Simulation summary

With RPBE, we obtain for Ga segregated at the Σ5 (310)[001] symmetric tilt grain boundary in fcc Cu (one impurity atom per 0.81 nm²) (remark: the same calculation in r2SCAN missed its lab check) a minimum segregation energy over all sites, relative to a substitutional site in bulk Cu (negative if bound) of -0.17 eV.